Calculated properties

rhombohedral AgRh3La2 [R-3m] by r2SCAN => density of states N(E) averaged over approximately EF ± 0.2 eV 0.585 states/eV per atom, arithmetic mean of the Voigt and Reuss shear moduli 30.19 GPa, VRH Young's modulus 83.84 GPa, stiffness matrix element C11 177.3 GPa, stiffness matrix element C12 91.97 GPa, stiffness matrix element C13 101.5 GPa
1T-TaTe2 [P-3m1] by LDA => density of states N(E) averaged over approximately EF ± 0.2 eV 0.582 states/eV per atom, ⟨vF⟩ 5.393 10⁵ m/s
tetragonal Ru5Pt4 [I4/mmm] by r2SCAN (remark: doubtful: the k-mesh, or the interpolation on it, may be too coarse) => density of states N(E) averaged over approximately EF ± 0.2 eV 1.137 states/eV per atom
hexagonal NiPdFe [P-6m2] by r2SCAN => density of states N(E) averaged over approximately EF ± 0.2 eV 0.762 states/eV per atom, ⟨vF⟩ 3.743 10⁵ m/s, spin polarization around the Fermi energy -67.76 %, arithmetic mean of the Voigt and Reuss shear moduli 74.24 GPa, VRH Young's modulus 196.8 GPa, largest on-site spin moment 3.174 Bohr magnetons
hexagonal TiWS2Se2 [P-6m2], under biaxial strain of -1.2% in the (0001) plane by optB88-vdW (remark: doubtful: the average over energy may be far from the value at the Fermi level itself, and can even change the other way) => density of states N(E) averaged over approximately EF ± 0.2 eV 0.368 states/eV per atom
tetragonal IrNiCo4Ti2 [P4/mmm], in the unit cell of Ti2Co4IrPt by PBEsol => density of states N(E) averaged over approximately EF ± 0.2 eV 1.253 states/eV per atom, spin polarization around the Fermi energy -27.66 %, largest on-site spin moment 0.443 Bohr magnetons
tetragonal Au5MnSb [P4/mmm] by r2SCAN => density of states N(E) averaged over approximately EF ± 0.2 eV 0.380 states/eV per atom, spin polarization around the Fermi energy -11.77 %, arithmetic mean of the Voigt and Reuss shear moduli 22.72 GPa, VRH Young's modulus 63.76 GPa, stiffness matrix element C11 128.5 GPa, stiffness matrix element C12 97.94 GPa
CrPd3Au [C2/c], spins ferromagnetic by r2SCAN => density of states N(E) averaged over approximately EF ± 0.2 eV 0.998 states/eV per atom, spin polarization around the Fermi energy 58.02 %, largest on-site spin moment 3.572 Bohr magnetons
BaZnSi [P63/mmc] by AM05 => density of states N(E) averaged over approximately EF ± 0.2 eV 0.301 states/eV per atom
tetragonal Zn2RuTi3 [P4/mmm], +3% axial strain along [001] at fixed cross-section by PBEsol => density of states N(E) averaged over approximately EF ± 0.2 eV 0.494 states/eV per atom, strain-induced change in total energy 6.041 meV per atom, uniaxial stress (tension positive) 4.785 GPa
tetragonal WTa2Ge2 [P4/mbm] by optB88-vdW => density of states N(E) averaged over approximately EF ± 0.2 eV 0.565 states/eV per atom
tetragonal ordered Ag2Te0.5S2.5 [I4/m], pressure: 7.5 GPa by r2SCAN => density of states N(E) averaged over approximately EF ± 0.2 eV 0.434 states/eV per atom
cubic SnCuAg2 [Fm-3m] by LDA => density of states N(E) averaged over approximately EF ± 0.2 eV 0.221 states/eV per atom, ⟨vF⟩ 11.71 10⁵ m/s
hexagonal ZnMo2N [P63/mmc] by MS0 => density of states N(E) averaged over approximately EF ± 0.2 eV 0.348 states/eV per atom
Ni2GeSi [Pmc21] by PBEsol (remark: doubtful) => density of states N(E) averaged over approximately EF ± 0.2 eV 0.255 states/eV per atom
rhombohedral TlAgO2 [R-3m], under biaxial strain of +2.4% in the (11-20) plane by LDA => density of states N(E) averaged over approximately EF ± 0.2 eV 0.233 states/eV per atom, ⟨vF⟩ 2.401 10⁵ m/s, strain-induced change in total energy 10.64 meV per atom, mean in-plane stress (negative in compression) 4.508 GPa